Calculated properties

Compound & System & Theory & Remark & out-of-plane polarization at the film center normalized to the bulk value [%] \\
\hline
T-phase (P4mm) PbTiO3 (001) layer between two grounded Pt (001) contacts & 17 cation planes thick, ending in PbO, fcc Pt strained to fit the film, abrupt single-domain model, with Sr in place of all the outermost cations at its top interface, polarized away from the top interface & r²SCAN+rVV10 & not checked against measurements & 91 \\
hexagonal wurtzite Al0.67Sc0.33N(0001) slab between the Si-terminated (111) surfaces of two CoSi2 electrodes shorted together & 8 cation planes thick, ordered alloy with zigzag chains of the rarer cation, fluorite-type CoSi2 strained to fit the film, abrupt single-domain model & r²SCAN+rVV10 & not checked against measurements; an electrode reconstructed & 101 \\
(001)-oriented SrRuO3/P4mm-BaTiO3/SrRuO3 heterostructure with RuO2-terminated electrodes under short-circuit boundary conditions & 17 cation layers, BaO-terminated, -1% biaxial strain, cubic perovskite SrRuO3 strained to match the film, abrupt interfaces, single domain & r²SCAN+rVV10 & not checked against measurements; a band edge is near the Fermi level in r2SCAN+rVV10, so carriers may spill into the film & 71 \\
(001)-oriented SrRuO3/P4mm-PbTiO3/SrRuO3 heterostructure with RuO2-terminated electrodes under short-circuit boundary conditions & 17 cation planes thick, ending in PbO, cubic perovskite SrRuO3 strained to fit the film, abrupt single-domain model, with Sr in place of all the outermost cations at its top interface, polarized toward the top interface & r²SCAN+rVV10 & not checked against measurements; carriers spilled into the film in r2SCAN+rVV10, so barriers and fields reflect a pinned band edge, not the interface & 58 \\
short-circuited Al(111)/wurtzite AlN(0001)/Al(111) capacitor & 10-cation-plane slab, fcc Al epitaxially strained to the slab, atomically abrupt contacts, no domain walls & r²SCAN+rVV10 & not checked against measurements; an electrode reconstructed & 100 \\
wurtzite GaN(0001) sandwiched between short-circuited W-terminated WN(0001) electrodes & 8 cation planes thick, NiAs-type WN strained to fit the film, single domain & r²SCAN+rVV10 & not checked against measurements; an interface reacted; carriers spilled into the film in r2SCAN+rVV10, so barriers and fields reflect a pinned band edge, not the interface & 101 \\
a shorted capacitor of wurtzite AlN (0001) between Ni(111) electrodes & 8 cation planes thick, fcc Ni strained to fit the film, abrupt single-domain model & r²SCAN+rVV10 & not checked against measurements & 100 \\
shorted FeCAP made of (111)-oriented Pca21 Hf0.5Zr0.5O2 and (0001)-oriented, tungsten-terminated WN electrodes & 6 cation layers thick, ordered alloy, NiAs-type WN strained to match the film, abrupt interfaces, single domain, polarization relative to cubic fluorite & r²SCAN+rVV10 & not checked against measurements & 122 \\